Computed values

| Formula | Space group | Case | Method | Result |
|---|---|---|---|---|
| LaGeSi | P63/mmc | - | r²SCAN | formation enthalpy -0.65 eV/atom |
| YAB (YAB) | - | - | r2SCAN, static, by perturbation theory | powder average of the second-order non-linear coefficient d at zero frequency 1.27 pm/V; maximum static SHG coefficient for parallel polarizations 1.84 pm/V |
| RhBO3 | R-3c | temperature: 300 | r²SCAN | phonon thermal conductivity κph in the direction where it is highest, from the Boltzmann equation with r2SCAN at 300 K 65.59 W/m·K; average lattice thermal conductivity κL at 300 K without isotope scattering (Boltzmann transport equation, r2SCAN) 63.44 W/m·K; τ_4ph⁻¹/τ_tot⁻¹ for heat-carrying modes (r2SCAN-BTE, T = 300 K) 3 %; κ-weighted median phonon MFP (r2SCAN, BTE, 300 K) 154.3 nm |
| Cu3TaTe3Se | R3m | - | HSE | theoretical smallest direct gap 2.43 eV |